Computed values

Calculations on the initial uptake of bis(cyclopentadienyl)dimethylhafnium with no inhibitor on bare Pt(111) versus amorphous SiO2 with 4.1 OH per nm² (precursor at 10 Pa) with transition-state theory on optB88-vdW//r2SCAN+rVV10 (no better than guessing on published processes) (remark: r2SCAN+rVV10 missed its lab check on sticking probabilities; first steps on ideal surfaces, not a film's selectivity; one patch of a glass that a learned potential made; the slab has a lower form; this approach missed its lab check on selectivity; uptake on Pt(111) may be too high) yield a log10(R_Pt(111)/R_SiO2) for uptake at 150 °C of 0.0, a log10(R_Pt(111)/R_SiO2) for uptake at 250 °C of 0.0 and a log10(R_Pt(111)/R_SiO2) for uptake at 350 °C of 0.0.